Crystal & Space group & System & Functional & Remark & Result \\
\hline
BaYPt2P2 & P-3m1 & neutral Ba vacancy, 24-atom cell & DFT-PBEsol & - & electronic density of states near the Fermi level (within about 0.4 eV) 0.544 states/eV per atom \\
La$_2$AlSi & Pmc2$_1$, no. 26 & (010) slab, 18.2 Å thin film & rev-vdW-DF2 & doubtful: it includes the strain energy of another functional's geometry & surface energy 1.23 J/m2 \\
InMnF$_3$ & Ama2, no. 40 & (100) slab, 8.1 Å thin film & BEEF-vdW & not the ground state & maximum spin magnetic moment on a single atom 4.549 Bohr magnetons \\
layered perovskite Rb$_2$NiF$_4$ & - & neutral missing nickel atom, relative to the pure elements, supercell of 28 atoms & N12 & doubtful: it includes the strain energy of another functional's geometry & formation enthalpy 2.54 eV \\
YVO$_4$ & I4$_1$/amd, no. 141 & rhodium at the yttrium position, substitution level 1/6 & r2SCAN+rVV10 & - & net magnetic moment of the simulation cell (spin only) 4 Bohr magnetons; maximum spin magnetic moment on a single atom 2.701 Bohr magnetons \\
Au$_5$Ag$_4$Al & P4/mmm, no. 123 & lead at the aluminum position, substitution level 1/4 & DFT-PBEsol & - & electronic density of states near the Fermi level (within about 0.4 eV) 0.275 states/eV per atom \\
BaSr2In3 & P4/mmm & - & r2SCAN+SOC & - & atomic volume 35.1 A^3/atom \\
Cd$_5$Hg$_3$Se$_2$Te$_6$ & Pmm2, no. 25 & antimony at the tellurium position (site 2 of 4), substitution level 1/12 & DFT (LDA) & doubtful: it includes the strain energy of another functional's geometry & substitution energy 1.24 eV \\
Ca$_2$Mg$_2$Ag$_5$Au$_3$In$_4$ & Cm, no. 8 & - & DFT-PBEsol & - & electronic density of states near the Fermi level (within about 0.4 eV) 0.332 states/eV per atom; energy of mixing ΔE$_{mix}$ (reference states: CaMgAu$_4$In$_2$ and CaMgAg$_4$In$_2$, both in space group R$\bar{3}$m) -6.402 meV/atom \\
AsP & P2/m, no. 10 & isolated sheet, 1-layer-thick film & optB88-vdW & - & electron affinity χ 3.93 eV \\
Hf$_2$ZrMo$_3$N$_6$ & P$\bar{6}$2m, no. 189 & (10$\bar{1}$0) slab, 4.4 Å thin film & DFT-r2SCAN & - & ⟨d$_{NN}$⟩ 2.094 Å; extent of the slab's atomic coordinates along the surface normal 2.966 Å; minimum atomic pair distance r$_{min}$ 2.026 Å \\
YScPt2 & Fm-3m & (110) surface, 4.8 Å film & optB88-vdW & doubtful: it includes the strain energy of another functional's geometry & surface energy 1.19 J/m2 \\